Computed values

1. α-cristobalite SiO2(101) with 4.9 single silanols per nm², O atom (in C5H15N2O3Sn; bonded to C and O) of the adsorbed product of the step O-SnMe(NMe2)2* + O3 → O-Sn(NMe2)2(OOOMe)* (earlier: SnMe(NMe2)3 binds at O-H and loses NMe2 as HNMe2), coverage 0.61 per nm²: r2SCAN+rVV10 (remark: the product may have lower forms) bond distance R(O–C) 1.43 Å, d(O–O) 1.43 Å, vertical distance above the highest heavy atom of the adsorbate-free surface 1.7 Å
2. silicon dangling bond with back bonds to two oxygen atoms and one silicon atom near the interface of SiO2 with Si0.75Ge0.25(110) strained to match the silicon lattice, 1.4 Å into the amorphous SiO2 from interface 1, total charge 0, reaction: Si-H + HCl → Si-Cl + H2: r²SCAN (remark: one path at one site in one model; the products have a lower arrangement; not checked against measurements) back-reaction barrier, E_b,rev 1.62 eV, reaction energy, ΔE -0.36 eV
3. fluorinated (-111) surface of monoclinic ZrO2 (18.0 F per nm²), etch step HBr(g) → Br (on 1 Zr) + H (on 1 O), with the surface's Zr-F and Zr-F formed, and O-Zr and Zr-F parted (HBr splitting its H-Br bond, starting over Zr and O), 1.33 nm² surface cell: r2SCAN+rVV10 (remark: the saddle covers only a later part of the step; the surface is metastable, as it has a lower form; charges from the smooth valence density) q_Bader(reacting O) at the TS -1.29 e, q_Bader(reacting Zr) at the TS 2.72 e, q_Bader(reacting Br) at the TS -0.41 e, q_Bader(reacting H) at the TS 0.46 e
4. TS for the homogeneous vapor-phase exchange of ligands that converts RuHCl3 and BH3 into RuH2Cl2 and BH2Cl, step 2 of 2 along the triplet reaction coordinate: ωB97X-D3(BJ) B–Cl distance (bond formed in the reaction) 1.92 Å, MBO(B–Cl) for the bond formed during the reaction 0.82
5. reaction cyclo[C(CH3)(CHC(CH3)(O))OSi]* → SiOC(CH3)(CHC(CH3)(O))* on Rh(100): harmonic transition-state theory on rev-vdW-DF2 (remark: this method missed its lab check on barriers; further bonds break past the saddle) log10(k_1/s⁻¹), forward step, T = 200 °C -0.8, log10(k_1/s⁻¹), forward step, T = 300 °C 1.6, log10(k_1/s⁻¹), forward step, T = 400 °C 3.4, common logarithm of the rate constant of the back reaction in s⁻¹ at 300 °C 6.0
6. bare (010)-oriented β-Ga2O3 surface, N atom (bonded to 2 C and Hf, and to Ga of the surface; N-C 1.49 to 1.50 Å, N-Hf 2.22 Å, N-surface Ga 2.02 Å) of intact adsorbed Hf(NMe2)4, adsorbate coverage of 0.73 per nm²: PBEsol ΔSCF on r2SCAN+rVV10 geometries (remark: its lab check passed, but had no case like this; the surface is metastable, as it has a lower form; partly dissociated, with a bond stretched by over 18%; a bond of the surface opens) N 1s core-level binding energy (CLBE, from the surface's pre-adsorption vacuum level, aligned to one measured peak) 404.98 eV
7. hexagonal La2O3(0001) hydroxylated to 10.0 OH groups/nm², C atom (in CHO2; bonded to H and 2 O) of reacted HCOOH (split into CHO2 (on La) and H (on O)), adsorbate coverage of 0.83 per nm²: r2SCAN ΔSCF on r2SCAN+rVV10 geometries (remark: not checked against measurements; one of several forms of this termination; the surface is metastable, as it has a lower form; other products may be lower) C 1s initial-state CLS relative to the C bonded to H and 2 O in the free HCOOH molecule -2.00 eV
8. non-crystalline In–Ga–Zn oxide with [In]:[Ga]:[Zn] = 1:3:6, H atom (neighbours Zn at 1.69 Å (which has 4 O), Zn at 1.91 Å (4 O), Zn at 2.00 Å (4 O); nearest O at 2.58 and 2.59 Å) at interstitial H (charge -1; as H on metal; nearest metals Zn at 1.7 Å, Zn at 1.9 Å, Zn at 2.0 Å, Zn at 3.1 Å and Zn at 3.4 Å): HSE06 on r2SCAN geometries (remark: such values missed their lab check, which had only other elements; a learned potential made the glass; usually not the lowest form at this charge; includes a lasting rearrangement of the glass) ²H quadrupole coupling constant C_Q -0.040 MHz, quadrupole asymmetry parameter η 0.84